Computed values

Q: What does harmonic transition-state theory on RPBE//rev-vdW-DF2 give for *Hf(NH2)Br4 → *Hf(NH2)Br3 + *Br on the Hf/N-terminated HfN(100) facet?
A: The log10(k_f/s⁻¹) at 200 °C is 7.1, the log10(k_f/s⁻¹) at 300 °C is 8.1, the log10(k_f/s⁻¹) at 400 °C is 8.7 and the log10 of the site-normalized backward rate constant in s⁻¹ at unit coverages, 300 °C is 2.8.

Task: estimate the PW6B95-D3(BJ)//ωB97X-D3(BJ) result for the gas-phase ligand exchange Ti(CH3)2Cp2 + SiH2Cl2 → Ti(CH3)Cp2Cl + SiH2ClCH3 (remark: not checked against measurements; part of the path wasn't followed, so the barrier may be higher).
Answer: ΔH‡ (298 K, singlet path, vs. separated reactants) 39.6 kJ/mol